DFT results

K2TaNbO6 (P4/mmm), neutral K self-interstitial (K_{i}), 30-atom host supercell, chemical potentials taken from the elemental phases
functional: WC
remark: doubtful: it includes the strain energy of another functional's geometry
formation energy: 4.33 eV